Crystal & Space group & Functional & Plasma frequency [eV] & Rms Fermi velocity [×10⁵ m/s] & Resistivity times mean free path [×10⁻¹⁶ Ω m²] & Lowest plasma frequency [eV] & Highest plasma frequency [eV] & Resistivity times mean free path along best axis [×10⁻¹⁶ Ω m²] \\
\hline
C$_3$S$_3$Ti$_2$V$_4$ & C2/c & r2SCAN meta-GGA & 2.01 & 2.12 & 26.8 & 1.31 & 2.29 & 20.9 \\
NiPtP & P21/m & r2SCAN meta-GGA & 5.16 & 6.37 & 12.3 & 4.84 & 5.59 & 10.3 \\
IrPdZr$_6$ & I4/mmm & r2SCAN meta-GGA & 3.43 & 3.24 & 15.0 & 3.24 & 3.52 & 14.2 \\
Ba3Zn2Sn2 & C2/m & r2SCAN meta-GGA & 1.95 & 3.19 & 44.7 & 1.58 & 2.26 & 38.2 \\
Zr4Co3Rh & R-3m & r2SCAN meta-GGA & 4.05 & 4.32 & 13.9 & 4.02 & 4.12 & 13.3 \\
Cr$_3$FeP$_4$ & Pm & r2SCAN meta-GGA & 1.86 & 2.14 & 36.0 & 1.59 & 2.21 & 27.2 \\
Y6MgZn2 & Immm & r2SCAN meta-GGA & 1.63 & 1.90 & 37.3 & 1.24 & 1.96 & 26.4 \\
PdRhSn$_4$ & P4/mmm & r2SCAN meta-GGA & 5.77 & 8.73 & 14.0 & 5.41 & 5.94 & 13.5 \\
AgCu$_7$ & C2/m & r2SCAN meta-GGA & 8.52 & 10.9 & 7.56 & 8.48 & 8.54 & 7.35 \\
ClNiO$_2$ & P-1 & r2SCAN+U+rVV10 & 0.72 & 0.90 & 92.2 & 0.47 & 0.99 & 54.5 \\
Ti10GaSb6 & P-31m & r2SCAN meta-GGA & 2.03 & 2.10 & 28.7 & 1.59 & 2.71 & 18.0 \\
CTi$_2$Zn & R-3m & r2SCAN meta-GGA & 3.61 & 3.37 & 14.5 & 3.06 & 3.86 & 12.4 \\
Sc$_3$Y$_2$ & I4/mmm & r2SCAN meta-GGA & 2.02 & 2.30 & 32.8 & 1.47 & 2.25 & 26.9 \\
At$_3$Ba$_6$BiSe$_2$ & C2/m & r2SCAN+rVV10 & 2.75 & 5.38 & 35.9 & 2.52 & 2.87 & 33.8 \\
In$_7$Mg$_{12}$Sr$_2$ & P-3 & r2SCAN meta-GGA & 3.38 & 4.82 & 22.8 & 2.81 & 4.31 & 15.7 \\
Co5Zn2GaB2 & P4/mbm & r2SCAN meta-GGA & 3.55 & 3.48 & 14.6 & 2.73 & 4.80 & 8.04 \\